Simulation summary

DFT-r2SCAN predicts that Sr2HfTiO6 [Pmm2] (-1.5% biaxial strain in the (001) plane) has an energy relative to the unstrained cell of 7.258 meV/atom and a mean in-plane stress, positive in tension of -5.684 GPa.